DFT results

optB88-vdW gives AlGa₅N₆ in Cmmm ((001) biaxial strain, ε = -1%) a calculated minimum vertical band gap of 1.513 eV.